{"compound": "WFe4Al5", "space_group": "P4/mmm", "method": "DFT (r2SCAN)", "interband contribution to ε2 at 0.5 eV": 58, "interband contribution to ε2 at 0.75 eV": 64, "interband contribution to ε2 at 1 eV": 42, "interband contribution to ε2 at 1.25 eV": 38, "interband contribution to ε2 at 1.5 eV": 29, "interband contribution to ε2 at 2 eV": 21}
{"compound": "YbCd(OH)2Br2", "space_group": "P3m1", "method": "r2SCAN+rVV10", "interband contribution to ε2 at 3 eV": 0.91, "interband contribution to ε2 at 5 eV": 1.0}
{"compound": "SmRhIn2", "space_group": "Cmcm", "method": "DFT (r2SCAN)", "interband contribution to ε2 at 3 eV": 16, "interband contribution to ε2 at 5 eV": 8.3}
{"compound": "NiCu2Zn", "space_group": "P4/mmm", "method": "DFT (r2SCAN)", "interband contribution to ε2 at 0.5 eV": 23, "interband contribution to ε2 at 0.75 eV": 42, "interband contribution to ε2 at 1 eV": 37, "interband contribution to ε2 at 1.25 eV": 28, "interband contribution to ε2 at 1.5 eV": 24, "interband contribution to ε2 at 2 eV": 28}
{"compound": "YNiAl4", "space_group": "Pmma", "method": "DFT (r2SCAN)", "interband contribution to ε2 at 0.5 eV": 45, "interband contribution to ε2 at 0.75 eV": 26, "interband contribution to ε2 at 1 eV": 27, "interband contribution to ε2 at 1.25 eV": 36, "interband contribution to ε2 at 1.5 eV": 39, "interband contribution to ε2 at 2 eV": 32}
{"compound": "Sr3Ir2C", "space_group": "C2/c", "method": "DFT (r2SCAN)", "interband contribution to ε2 at 3 eV": 8.0, "interband contribution to ε2 at 5 eV": 4.7}
{"compound": "TiCuSi2", "space_group": "P4/nmm", "method": "DFT (r2SCAN)", "interband contribution to ε2 at 3 eV": 16, "interband contribution to ε2 at 5 eV": 14}
{"compound": "La2BiNF", "space_group": "I-4m2", "method": "DFT (r2SCAN)", "interband contribution to ε2 at 3 eV": 6.6, "interband contribution to ε2 at 5 eV": 8.2}